Within RPBE//rev-vdW-DF2, the reaction Si3H8* → SiH3SiH2* + SiH3* on Sc/Si-terminated ScSi(010) (axes c < a < b) (remark: not checked against measurements) is found to have a reaction energy (each species adsorbed separately) of -0.82 eV.

Within r²SCAN+rVV10//rev-vdW-DF2, the Langmuir–Hinshelwood step cyclo[C(C(CH₂)₂)CH(O)CHC(CH)CHCH](a) + O(a) → cyclo[C(C(CH₂)₂)CH(O)CHC(C)CHCH](a) + OH(a) over Ru(0001) (remark: not checked against measurements) is found to have a reaction energy (each species adsorbed separately) of 0.50 eV.

Within r²SCAN+rVV10//rev-vdW-DF2, SiICH₂CHCH₂(ads) → CH₂CHCH₂(ads) + SiI(ads) on mixed-terminated (Co/Si) CoSi(100) (remark: not checked against measurements; the slab's lower magnetic state isn't used) is found to have a reaction energy (each species adsorbed separately) of 0.25 eV.

The reaction MoCl5 → MoCl5* (between the inhibitors) at a full inhibitor layer of acetic acid (bound by AcOH → C2H3O2* + ½ H2; 6.7 per nm²), less one molecule per cell, on pristine Cu(111) (1.48 nm² cell) was studied in r²SCAN+rVV10 (remark: not checked against measurements; the inhibitors move aside, over an unknown barrier), where its reaction energy (from the separated reactants to the adsorbed products) equals -2.54 eV.

Within HSE06-D3(BJ)//r²SCAN+rVV10, the reaction OH* + aniline → NHPh* + H2O on OH/H-terminated Si(100)-(2×1) (one of each per dimer, all OH on the same side of the dimer row) (1.18 nm² cell) (remark: not checked against measurements) is found to have a reaction energy (from the separated reactants to the adsorbed products) of -0.41 eV, a reaction energy (from the separated reactants to the separated products) of 0.17 eV and a desorption energy of the gaseous product of 0.59 eV.

detachment of CH₃ from surface-bound Mo(CH₃), with both CH₃ and Mo staying adsorbed, on Mo(110) was studied in optB88-vdW//rev-vdW-DF2 (remark: this method puts whole depositions too far uphill), where its reaction energy (each species adsorbed separately) equals -0.43 eV.

the reaction 2 NH* → NH2* + N* on N-terminated ε-TaN(10-11) was studied in RPBE//rev-vdW-DF2 (remark: not checked against measurements), where its reaction energy (each species adsorbed separately) equals 0.54 eV.

*AlCl₂ → *AlCl + *Cl over Rh(111) was studied in r²SCAN+rVV10//rev-vdW-DF2 (remark: this method puts whole depositions too far uphill; the slab's lower magnetic state isn't used), where its reaction energy (each species adsorbed separately) equals -0.27 eV.

the elementary step *Co(tmeda)Cl₂ + *Al(CH₃)₂Cl → *Co(tmeda)Cl + *Al(CH₃)₂Cl₂ on CoAl(110) (Al/Co-terminated) (tmeda: tetramethylethylenediamine) was studied in optB88-vdW//rev-vdW-DF2 (remark: this method puts whole depositions too far uphill; a bond is so stretched that an adsorbate may be little more than its pieces; a pose with a barely broken bond is lower), where its reaction energy (each species adsorbed separately) equals -1.01 eV.

Within RPBE//rev-vdW-DF2, C–B bond scission in BC* to give C* and B* on Ir(111) (remark: not checked against measurements) is found to have a reaction energy (each species adsorbed separately) of -0.28 eV.

Within RPBE//rev-vdW-DF2, the reaction Si2H6* → 2 SiH3* on Si-terminated hexagonal MoSi2(10-11) (remark: not checked against measurements) is found to have a reaction energy (each species adsorbed separately) of -0.85 eV.

Within optB88-vdW//rev-vdW-DF2, CH₃CHCH₂(ads) → CH₃CCH₂(ads) + H(ads) on Al-terminated RuAl(100) (remark: not checked against measurements) is found to have a reaction energy (each species adsorbed separately) of 0.41 eV.